Calculated properties

Crystal; Space group; Case; Functional; Lowest ω_opt(Γ) (< 0 if imaginary) [1/cm]
As1 Ga1 In1 P1; R3m, rhombohedral; (0001) in-plane biaxial strain of -2.4%; PET-MAD-S 1.6 (machine-learned potential); 57.40